DFT results

amorphous InGaZnO₄ with a low mass density of 4.75 g cm⁻³, In atom (bonded to 5 O; 3.66 Å from the defect) at interstitial H (charge +1; as a hydroxyl; nearest metals Ga at 2.6 Å, In at 2.8 Å, Ga at 2.9 Å, Zn at 3.0 Å and Zn at 3.4 Å) / DFT (r2SCAN) (remark: not checked against measurements; a learned potential made the glass; without the cell's charged background, about 0.2 eV higher per unit of positive charge; with the core hole its sign may differ) / initial-state In 1s binding energy relative to the average for indium in the defect-free film: 0.03 eV / initial-state chemical shift of the In 1s XPS binding energy from the same atom's defect-free value: 0.12 eV